Computed values

DFT (PBE) run on Ba₂SrTi₃O₉ (Pmm2, no. 25) finished: longest center-to-vertex distance in the Ba coordination polyhedron = 2.978 Å
DFT (PBE) run on Ba₂TiSnO₆ (Pmm2, no. 25), (001)-plane biaxial strain: -1% finished: longest center-to-vertex distance in the Ba coordination polyhedron = 2.990 Å, out-of-plane strain normal to (001) = 0.918 %
DFT (PBEsol) run on ordered Ba₀.₅Ca₀.₅Si₂ (C222₁, no. 20), (010)-plane biaxial strain: +1.5% finished: longest center-to-vertex distance in the Ba coordination polyhedron = 4.035 Å, out-of-plane strain normal to (010) = -0.770 %
DFT (r2SCAN) run on Ba4Ti3O10 (Cmce) finished: longest center-to-vertex distance in the Ba coordination polyhedron = 2.888 Å
DFT (PBE) run on orthorhombic barium titanate, (001)-plane biaxial strain: -2% finished: longest center-to-vertex distance in the Ba coordination polyhedron = 3.092 Å, out-of-plane strain normal to (001) = 1.164 %
DFT (PBE) run on Ba₃HfTi₂O₉ (Pmm2, no. 25), (100)-plane biaxial strain: +1.2% finished: longest center-to-vertex distance in the Ba coordination polyhedron = 3.060 Å, out-of-plane strain normal to (100) = -0.704 %
DFT (PBEsol) run on ordered Ba₀.₅Ca₀.₅HfO₃ (Pm, no. 6), uniaxial [010] strain of +1.5% finished: longest center-to-vertex distance in the Ba coordination polyhedron = 3.071 Å, mean lateral strain ε_lat = -0.419 %
DFT (PBEsol) run on ordered Ba₂MgInSi₁.₅Ge₀.₅ (Fmm2, no. 42), uniaxial [001] strain of -0.5% finished: longest center-to-vertex distance in the Ba coordination polyhedron = 3.656 Å, mean lateral strain ε_lat = 0.121 %
DFT (PBEsol) run on BaNi₂GeAs (C2/m, no. 12), uniaxial [010] strain of +1% finished: longest center-to-vertex distance in the Ba coordination polyhedron = 3.780 Å, mean lateral strain ε_lat = -0.310 %
DFT (r2SCAN) run on BaFe₂P₂O₈ (P1̄, no. 2), uniaxial [010] strain of +2.4% finished: longest center-to-vertex distance in the Ba coordination polyhedron = 3.584 Å, mean lateral strain ε_lat = -1.147 %
DFT (PBE) run on GdFeO3-type barium zirconium sulfide, (010)-plane biaxial strain: -3% finished: longest center-to-vertex distance in the Ba coordination polyhedron = 3.559 Å, out-of-plane strain normal to (010) = 2.629 %
DFT (PBEsol) run on BaPI (Cc, no. 9), (100)-plane biaxial strain: -2.4% (remark: doubtful) finished: longest center-to-vertex distance in the Ba coordination polyhedron = 3.549 Å
DFT (PBEsol) run on Ba₃Ti₂SnO₉ (Cmmm, no. 65), (010)-plane biaxial strain: +1.5% finished: longest center-to-vertex distance in the Ba coordination polyhedron = 2.900 Å, out-of-plane strain normal to (010) = -0.869 %
DFT (PBEsol) run on BaPbZr2O6 (Pmm2), -2% biaxial strain in the (001) plane finished: longest center-to-vertex distance in the Ba coordination polyhedron = 3.205 Å, out-of-plane strain normal to (001) = 2.072 %
DFT (PBE) run on ordered Ba₀.₅Sr₀.₅TiO₃ (Amm2, no. 38), uniaxial [010] strain of +1.5% finished: longest center-to-vertex distance in the Ba coordination polyhedron = 2.923 Å, mean lateral strain ε_lat = -0.684 %
DFT (PBE) run on Ba₂SI₂ (Ibam, no. 72), uniaxial [010] strain of +1.5% finished: longest center-to-vertex distance in the Ba coordination polyhedron = 2.991 Å, mean lateral strain ε_lat = -0.629 %
DFT (PBE) run on BaSrF2Cl2 (Imma) finished: longest center-to-vertex distance in the Ba coordination polyhedron = 2.677 Å
DFT (PBEsol) run on Ba₂LaNbO₆ (C2/m, no. 12), (001)-plane biaxial strain: -1% finished: longest center-to-vertex distance in the Ba coordination polyhedron = 2.789 Å, out-of-plane strain normal to (001) = 1.038 %
DFT (PBE) run on Ba2HgZnO4 (P2), +1.5% biaxial strain in the (100) plane finished: longest center-to-vertex distance in the Ba coordination polyhedron = 2.792 Å, out-of-plane strain normal to (100) = -1.556 %
DFT (PBEsol) run on BaCo2CN (Fmmm) finished: longest center-to-vertex distance in the Ba coordination polyhedron = 3.278 Å
DFT (PBE) run on Ba2CaHf3O9 (Amm2), +1.2% uniaxial strain along [100] finished: longest center-to-vertex distance in the Ba coordination polyhedron = 3.679 Å, mean lateral strain ε_lat = -0.251 %
DFT (PBEsol) run on ordered BaZr₀.₅Ti₀.₅O₃ (Pmm2, no. 25), at a pressure of 3 GPa finished: longest center-to-vertex distance in the Ba coordination polyhedron = 2.965 Å, volumetric strain = -1.899 %
DFT (PBEsol) run on Ba₂SmCu₃O₇ (samarium barium copper oxide) (Pmmm, no. 47), (001)-plane biaxial strain: -1.2% finished: longest center-to-vertex distance in the Ba coordination polyhedron = 2.976 Å, out-of-plane strain normal to (001) = 1.042 %
DFT (PBEsol) run on BaNi₂As₂ (C2/m, no. 12), (001)-plane biaxial strain: -1.2% finished: longest center-to-vertex distance in the Ba coordination polyhedron = 4.177 Å, out-of-plane strain normal to (001) = 0.952 %